Relaxed structures from a DFT study of Zr on Si's site at the 90° Shockley partial in Si (Fd-3m)

They can include metastable forms and reference structures, such as a clean host or a free molecule. Learned potentials proposed many of the starting structures, and made any amorphous part.

The defect in the dipole's cell (Si575Zr, charge -1, net moment 1 μB), relaxed in r2SCAN:
576
Lattice="18.8433 -18.9121 -0.0004 21.0148 18.9121 -0.0003 0 0 15.3992" pbc="T T T"
Si 16.454 -13.003 0.039
Si 23.087 -12.994 0.043
Si 18.668 -12.211 0.034
Si 25.258 -12.157 0.038
Si 11.927 -9.87 0.026
Si 7.477 -6.667 0.045
Si 9.707 -5.797 0.042
Si 30.705 3.338 0.046
Si 30.711 5.761 0.039
Si 32.942 6.638 0.039
Si 26.254 9.049 0.001
Si 28.496 9.843 0.026
Si 21.753 12.209 0.029
Si 17.33 13.014 0.023
Si 23.97 12.994 0.042
Si 21.015 -16.156 0.092
Si 16.551 -15.363 0.076
Si 9.699 -3.378 0.064
Si 31.767 -2.859 0.076
Si 5.072 -2.753 0.101
Si 37.919 -0.396 0.147
Si 35.354 2.739 0.082
Si 8.653 2.901 0.127
Si 4.346 3.566 0.097
Si 17.222 15.363 0.06
Si 23.875 15.354 0.08
Si 19.406 16.161 0.074
Si 2.496 0.4 0.176
Si 35.64 0.382 0.177
Si 4.751 -0.395 0.25
Si 31.284 -0.591 0.496
Si 9.099 0.622 0.527
Si 11.366 0.633 1.424
Si 29.037 -0.609 1.498
Si 15.742 -0.394 1.7
Si 26.427 -3.589 1.832
Si 13.148 -3.477 1.825
Si 19.89 -3.544 1.843
Si 28.64 -2.898 1.811
Si 15.448 -2.742 1.824
Si 22.123 -2.74 1.843
Si 22.371 -0.388 1.805
Si 18.003 0.399 1.772
Si 24.613 0.408 1.784
Si 18.281 2.751 1.824
Si 11.779 2.916 1.784
Si 20.519 3.55 1.841
Si 13.992 3.606 1.804
Si 14.052 5.947 1.843
Si 15.293 -9.848 1.925
Si 21.947 -9.847 1.92
Si 28.522 -9.793 1.871
Si 17.524 -9.061 1.917
Si 24.142 -9.039 1.913
Si 30.736 -6.782 1.868
Si 17.555 -6.697 1.879
Si 24.161 -6.696 1.878
Si 32.913 -5.963 1.943
Si 13.084 -5.86 1.878
Si 19.786 -5.904 1.876
Si 26.366 -5.926 1.859
Si 24.957 2.751 1.851
Si 27.258 3.49 1.863
Si 20.627 5.909 1.872
Si 27.33 5.865 1.898
Si 16.254 6.727 1.856
Si 22.862 6.697 1.885
Si 9.689 6.803 1.863
Si 16.269 9.076 1.881
Si 22.897 9.06 1.917
Si 11.905 9.816 1.87
Si 25.13 9.842 1.93
Si 18.474 9.859 1.908
Si 18.434 12.213 1.94
Si 17.7 -16.149 2.004
Si 19.897 -15.354 2.007
Si 13.091 -13.03 1.969
Si 19.789 -12.999 1.965
Si 15.318 -12.219 1.958
Si 21.985 -12.201 1.961
Si 10.815 -9.037 1.952
Si 10.828 -6.63 1.956
Si 6.321 -5.895 1.975
Si 32.849 -3.634 1.99
Si 6.25 -3.521 2.012
Si 34.986 -2.761 2.006
Si 8.47 -2.653 2.025
Si 31.955 2.645 2.005
Si 5.446 2.767 2.032
Si 34.178 3.511 1.994
Si 7.572 3.663 2.039
Si 7.512 5.994 1.969
Si 29.595 6.615 1.953
Si 29.61 9.021 1.953
Si 25.108 12.213 1.962
Si 20.636 13.002 1.955
Si 20.532 15.358 1.991
Si 22.732 16.147 2.008
Si 1.416 -0.404 2.083
Si 39.019 0.403 2.06
Si 34.616 -0.414 2.152
Si 5.821 0.42 2.198
Si 32.328 0.31 2.338
Si 8.098 -0.313 2.385
Si 12.375 -0.302 3.422
Si 28.052 0.306 3.507
Si 14.667 0.411 3.598
Si 25.424 -2.74 3.75
Si 12.025 -2.647 3.741
Si 19.07 -0.397 3.712
Si 25.752 -0.396 3.65
Si 21.322 0.409 3.735
Si 14.996 2.757 3.724
Si 17.216 3.554 3.749
Si 10.776 3.762 3.736
Si 18.64 -9.844 3.846
Si 25.228 -9.822 3.842
Si 14.169 -9.054 3.846
Si 20.854 -9.049 3.84
Si 27.423 -9.044 3.799
Si 14.197 -6.673 3.808
Si 20.884 -6.69 3.804
Si 27.426 -6.725 3.786
Si 29.644 -6.044 3.783
Si 16.45 -5.904 3.799
Si 23.098 -5.887 3.799
Si 29.648 -3.74 3.755
Si 16.548 -3.54 3.758
Si 23.201 -3.53 3.767
Si 18.807 -2.75 3.764
Si 28.398 2.653 3.766
Si 21.602 2.761 3.768
Si 23.863 3.549 3.78
Si 17.315 5.916 3.784
Si 23.966 5.91 3.81
Si 10.781 6.067 3.777
Si 12.999 6.749 3.776
Si 19.536 6.702 3.799
Si 26.222 6.677 3.825
Si 13.001 9.069 3.797
Si 19.566 9.059 3.83
Si 15.199 9.843 3.824
Si 21.784 9.848 3.845
Si 21.017 -16.155 3.939
Si 16.563 -15.353 3.921
Si 16.462 -12.994 3.887
Si 23.088 -12.992 3.892
Si 18.675 -12.205 3.884
Si 25.259 -12.156 3.888
Si 11.931 -9.858 3.877
Si 7.476 -6.663 3.897
Si 9.707 -5.795 3.893
Si 9.698 -3.377 3.915
Si 31.782 -2.885 3.939
Si 5.071 -2.754 3.948
Si 35.368 2.752 3.928
Si 30.734 3.377 3.9
Si 4.347 3.567 3.945
Si 30.72 5.789 3.887
Si 32.952 6.656 3.89
Si 26.253 9.055 3.855
Si 28.495 9.85 3.878
Si 15.169 12.173 3.859
Si 21.752 12.209 3.877
Si 17.344 13 3.875
Si 23.97 12.992 3.891
Si 17.25 15.351 3.917
Si 23.874 15.352 3.927
Si 19.427 16.157 3.926
Si 37.973 -0.396 3.995
Si 2.5 0.401 4.011
Si 35.723 0.398 4.033
Si 8.651 2.898 3.977
Si 4.753 -0.396 4.092
Si 31.334 -0.608 4.316
Si 9.095 0.619 4.38
Si 11.361 0.632 5.277
Si 29.098 -0.602 5.362
Si 15.738 -0.393 5.551
Si 22.432 -0.386 5.643
Si 17.997 0.402 5.624
Si 24.707 0.397 5.612
Si 11.777 2.915 5.637
Si 28.522 -9.79 5.722
Si 30.736 -6.771 5.721
Si 17.561 -6.692 5.729
Si 24.17 -6.688 5.728
Si 13.084 -5.858 5.729
Si 19.794 -5.899 5.725
Si 26.375 -5.915 5.709
Si 26.445 -3.575 5.679
Si 13.147 -3.476 5.675
Si 19.901 -3.539 5.69
Si 28.663 -2.887 5.663
Si 15.446 -2.741 5.675
Si 22.139 -2.734 5.689
Si 24.979 2.745 5.693
Si 18.279 2.754 5.674
Si 27.279 3.477 5.698
Si 13.99 3.606 5.658
Si 20.518 3.552 5.694
Si 14.051 5.946 5.699
Si 20.626 5.912 5.724
Si 27.34 5.856 5.741
Si 16.254 6.722 5.72
Si 22.861 6.698 5.739
Si 9.688 6.805 5.714
Si 11.904 9.824 5.721
Si 13.102 -13.022 5.817
Si 19.794 -12.994 5.815
Si 15.326 -12.212 5.807
Si 21.99 -12.196 5.811
Si 15.299 -9.842 5.775
Si 21.952 -9.842 5.77
Si 17.529 -9.056 5.767
Si 10.816 -9.035 5.804
Si 24.147 -9.032 5.763
Si 10.828 -6.629 5.807
Si 32.924 -5.983 5.791
Si 6.319 -5.893 5.827
Si 32.873 -3.661 5.841
Si 35.003 -2.768 5.85
Si 31.979 2.652 5.844
Si 34.196 3.52 5.844
Si 7.511 5.995 5.819
Si 29.6 6.621 5.803
Si 29.611 9.025 5.804
Si 16.273 9.069 5.758
Si 22.895 9.062 5.77
Si 25.129 9.842 5.785
Si 18.477 9.854 5.761
Si 18.442 12.204 5.796
Si 25.106 12.213 5.815
Si 20.641 12.999 5.808
Si 20.541 15.354 5.846
Si 17.71 -16.144 5.851
Si 19.904 -15.349 5.856
Si 6.247 -3.519 5.864
Si 8.467 -2.653 5.876
Si 1.446 -0.402 5.929
Si 39.069 0.412 5.901
Si 5.444 2.767 5.882
Si 7.571 3.663 5.89
Si 22.739 16.147 5.859
Si 34.68 -0.415 5.973
Si 5.809 0.419 6.049
Si 32.418 0.321 6.107
Si 8.089 -0.313 6.237
Si 12.372 -0.304 7.272
Si 28.13 0.305 7.407
Si 14.663 0.409 7.449
Si 25.809 -0.396 7.517
Si 27.426 -9.037 7.649
Si 27.433 -6.716 7.636
Si 29.648 -6.023 7.639
Si 16.451 -5.904 7.648
Si 23.105 -5.881 7.649
Si 29.665 -3.715 7.615
Si 16.551 -3.54 7.605
Si 23.212 -3.525 7.614
Si 18.812 -2.75 7.609
Si 25.437 -2.733 7.599
Si 12.024 -2.649 7.592
Si 19.085 -0.397 7.551
Si 21.347 0.405 7.567
Si 28.415 2.653 7.609
Si 14.995 2.754 7.574
Si 21.611 2.757 7.614
Si 17.215 3.549 7.602
Si 23.877 3.537 7.625
Si 10.775 3.766 7.587
Si 17.318 5.908 7.639
Si 10.781 6.073 7.628
Si 12.998 6.759 7.628
Si 16.467 -12.992 7.737
Si 23.088 -12.99 7.743
Si 18.68 -12.201 7.734
Si 25.26 -12.153 7.738
Si 11.933 -9.862 7.727
Si 18.644 -9.842 7.697
Si 25.231 -9.818 7.693
Si 14.17 -9.055 7.696
Si 20.858 -9.046 7.691
Si 7.475 -6.665 7.748
Si 14.198 -6.673 7.658
Si 20.89 -6.687 7.654
Si 9.706 -5.796 7.744
Si 30.743 3.367 7.745
Si 30.728 5.78 7.73
Si 23.971 5.901 7.658
Si 32.957 6.65 7.74
Si 19.536 6.703 7.652
Si 26.228 6.66 7.674
Si 26.256 9.044 7.705
Si 12.998 9.083 7.652
Si 19.567 9.061 7.686
Si 28.495 9.847 7.729
Si 15.19 9.872 7.69
Si 21.784 9.85 7.698
Si 15.153 12.213 7.743
Si 21.753 12.21 7.733
Si 17.345 12.996 7.724
Si 23.969 12.995 7.744
Si 21.014 -16.154 7.792
Si 16.573 -15.35 7.771
Si 9.696 -3.378 7.766
Si 31.82 -2.9 7.779
Si 5.071 -2.752 7.802
Si 38.022 -0.392 7.825
Si 35.8 0.411 7.838
Si 35.383 2.751 7.774
Si 8.651 2.901 7.828
Si 4.346 3.568 7.797
Si 17.252 15.34 7.768
Si 23.874 15.356 7.782
Si 19.428 16.156 7.776
Si 2.49 0.4 7.877
Si 4.746 -0.394 7.952
Si 31.443 -0.605 8.051
Si 9.092 0.621 8.229
Si 11.36 0.632 9.126
Si 29.239 -0.578 9.267
Si 15.742 -0.395 9.396
Si 26.463 -3.565 9.523
Si 13.148 -3.478 9.524
Si 19.901 -3.542 9.538
Si 28.675 -2.851 9.525
Si 15.447 -2.743 9.523
Si 22.138 -2.739 9.535
Si 22.426 -0.39 9.49
Si 18.003 0.398 9.464
Si 24.703 0.385 9.457
Si 18.283 2.749 9.522
Si 24.983 2.733 9.547
Si 11.777 2.915 9.486
Si 27.29 3.449 9.544
Si 20.521 3.55 9.539
Si 13.99 3.605 9.506
Si 14.051 5.945 9.546
Si 15.294 -9.852 9.624
Si 21.953 -9.841 9.621
Si 28.526 -9.778 9.573
Si 17.525 -9.062 9.616
Si 24.149 -9.028 9.613
Si 17.558 -6.697 9.577
Si 24.176 -6.684 9.577
Si 30.737 -6.741 9.583
Si 13.084 -5.861 9.578
Si 19.791 -5.903 9.573
Si 26.381 -5.904 9.558
Si 31.998 2.566 9.647
Si 27.342 5.836 9.596
Si 20.628 5.909 9.572
Si 29.597 6.608 9.642
Si 16.254 6.722 9.568
Si 22.863 6.696 9.584
Si 9.69 6.815 9.565
Si 16.272 9.07 9.606
Si 22.897 9.06 9.618
Si 11.904 9.848 9.575
Si 25.13 9.841 9.631
Si 18.474 9.86 9.614
Si 17.704 -16.148 9.708
Si 19.899 -15.352 9.71
Si 13.096 -13.05 9.666
Si 19.792 -12.995 9.667
Si 15.32 -12.225 9.657
Si 21.989 -12.196 9.662
Si 10.816 -9.039 9.653
Si 10.828 -6.632 9.657
Si 6.319 -5.893 9.678
Si 32.9 -5.888 9.671
Si 6.248 -3.519 9.715
Si 34.988 -2.79 9.693
Si 8.468 -2.652 9.726
Si 5.445 2.77 9.733
Si 34.195 3.484 9.701
Si 7.572 3.667 9.74
Si 7.514 6 9.67
Si 29.612 9.018 9.654
Si 18.436 12.213 9.653
Si 25.107 12.213 9.663
Si 20.637 13.003 9.662
Si 20.537 15.359 9.702
Si 22.735 16.15 9.714
Si 32.791 -3.538 9.794
Si 1.42 -0.401 9.798
Si 34.825 -0.433 9.777
Si 32.607 0.217 9.842
Si 39.027 0.404 9.785
Si 5.812 0.421 9.902
Si 8.091 -0.312 10.088
Si 12.375 -0.304 11.12
Si 27.985 0.256 11.287
Si 14.667 0.408 11.295
Si 12.025 -2.648 11.44
Si 19.076 -0.4 11.396
Si 25.725 -0.449 11.389
Si 21.33 0.405 11.407
Si 14.996 2.754 11.422
Si 17.217 3.548 11.449
Si 10.776 3.766 11.436
Si 18.636 -9.85 11.546
Si 25.238 -9.808 11.542
Si 14.166 -9.064 11.545
Si 20.85 -9.055 11.54
Si 27.434 -9.013 11.498
Si 14.195 -6.679 11.507
Si 20.88 -6.697 11.503
Si 27.448 -6.686 11.487
Si 29.657 -5.95 11.491
Si 16.449 -5.909 11.497
Si 23.093 -5.897 11.498
Si 29.718 -3.623 11.473
Si 16.549 -3.544 11.454
Si 23.195 -3.544 11.465
Si 18.809 -2.753 11.457
Si 25.424 -2.785 11.456
Si 28.375 2.609 11.485
Si 21.607 2.756 11.46
Si 23.871 3.539 11.468
Si 17.319 5.907 11.486
Si 23.969 5.903 11.505
Si 10.782 6.072 11.476
Si 19.537 6.702 11.5
Si 26.226 6.664 11.517
Si 12.998 6.756 11.474
Si 12.999 9.078 11.494
Si 19.567 9.061 11.534
Si 21.784 9.85 11.546
Si 15.188 9.872 11.532
Si 21.015 -16.152 11.644
Si 16.56 -15.362 11.626
Si 16.456 -13.003 11.589
Si 23.091 -12.987 11.593
Si 18.67 -12.21 11.585
Si 25.263 -12.145 11.587
Si 11.928 -9.872 11.575
Si 7.476 -6.666 11.597
Si 9.706 -5.796 11.593
Si 9.697 -3.378 11.615
Si 31.685 -2.374 11.581
Zr 30.709 0.51 11.613
Si 35.369 2.728 11.634
Si 30.769 3.348 11.584
Si 4.347 3.571 11.647
Si 30.717 5.777 11.577
Si 32.955 6.633 11.587
Si 26.255 9.046 11.551
Si 28.496 9.844 11.578
Si 15.145 12.213 11.573
Si 21.752 12.21 11.581
Si 17.333 13.01 11.581
Si 23.969 12.995 11.593
Si 17.237 15.36 11.626
Si 23.873 15.355 11.633
Si 19.418 16.159 11.633
Si 5.07 -2.752 11.652
Si 37.957 -0.396 11.723
Si 2.49 0.401 11.73
Si 8.652 2.9 11.677
Si 4.746 -0.394 11.802
Si 35.696 0.379 11.773
Si 9.096 0.621 12.078
Si 11.364 0.632 12.974
Si 15.741 -0.396 13.246
Si 28.973 -0.595 13.304
Si 22.39 -0.391 13.333
Si 18.002 0.397 13.314
Si 24.645 0.396 13.309
Si 11.779 2.915 13.334
Si 28.524 -9.78 13.417
Si 30.733 -6.753 13.405
Si 17.554 -6.701 13.428
Si 24.157 -6.702 13.429
Si 13.084 -5.862 13.427
Si 19.786 -5.907 13.423
Si 26.359 -5.933 13.412
Si 26.425 -3.605 13.399
Si 13.148 -3.479 13.373
Si 19.893 -3.546 13.387
Si 32.755 -3.474 13.426
Si 28.621 -2.891 13.387
Si 15.447 -2.743 13.372
Si 22.129 -2.743 13.385
Si 18.282 2.748 13.37
Si 24.966 2.741 13.391
Si 20.52 3.549 13.387
Si 27.27 3.468 13.411
Si 13.992 3.605 13.354
Si 27.333 5.848 13.44
Si 14.052 5.945 13.393
Si 20.628 5.909 13.421
Si 16.255 6.721 13.414
Si 22.863 6.696 13.432
Si 9.69 6.814 13.411
Si 16.271 9.069 13.447
Si 11.904 9.84 13.414
Si 13.079 -13.063 13.52
Si 19.788 -13 13.516
Si 15.307 -12.235 13.508
Si 21.984 -12.203 13.511
Si 15.288 -9.859 13.475
Si 21.945 -9.85 13.47
Si 17.519 -9.067 13.466
Si 10.815 -9.042 13.502
Si 24.139 -9.042 13.462
Si 10.828 -6.633 13.505
Si 6.32 -5.894 13.526
Si 32.873 -5.846 13.457
Si 34.952 -2.751 13.545
Si 34.167 3.467 13.54
Si 7.513 6 13.518
Si 29.595 6.6 13.504
Si 29.612 9.013 13.5
Si 22.897 9.06 13.466
Si 25.13 9.841 13.479
Si 18.473 9.861 13.462
Si 18.435 12.214 13.498
Si 25.108 12.212 13.512
Si 20.636 13.002 13.51
Si 17.7 -16.15 13.56
Si 19.895 -15.355 13.56
Si 6.249 -3.519 13.563
Si 8.469 -2.652 13.575
Si 1.421 -0.403 13.648
Si 39.027 0.404 13.639
Si 31.953 2.565 13.577
Si 5.446 2.769 13.582
Si 7.573 3.667 13.589
Si 20.534 15.358 13.55
Si 22.733 16.148 13.564
Si 34.524 -0.419 13.676
Si 32.158 0.167 13.801
Si 5.816 0.421 13.75
Si 8.094 -0.312 13.936
Si 12.377 -0.305 14.97
Si 27.875 0.322 15.136
Si 14.669 0.408 15.146
Si 27.422 -9.047 15.349
Si 27.423 -6.73 15.337
Si 29.642 -6.051 15.335
Si 16.448 -5.908 15.347
Si 23.088 -5.895 15.349
Si 29.643 -3.75 15.311
Si 16.548 -3.543 15.305
Si 23.183 -3.541 15.32
Si 18.808 -2.753 15.309
Si 25.398 -2.756 15.307
Si 12.026 -2.649 15.289
Si 19.071 -0.399 15.25
Si 25.641 -0.405 15.251
Si 21.324 0.406 15.266
Si 28.358 2.645 15.341
Si 14.997 2.754 15.271
Si 21.603 2.757 15.312
Si 17.218 3.546 15.298
Si 23.866 3.543 15.321
Si 10.777 3.767 15.284
Si 17.32 5.905 15.333
Si 10.782 6.074 15.323
Si 19.537 6.701 15.348
Si 13 6.757 15.321
Si 12.998 9.08 15.338
Si 18.635 -9.851 15.396
Si 25.226 -9.824 15.392
Si 14.165 -9.062 15.395
Si 20.849 -9.055 15.389
Si 14.195 -6.678 15.357
Si 20.876 -6.697 15.354
Si 23.967 5.906 15.355
Si 26.223 6.669 15.369
Si 19.568 9.06 15.381
Si 21.785 9.849 15.395
Si 15.182 9.891 15.359
Si 15.135 12.241 15.376
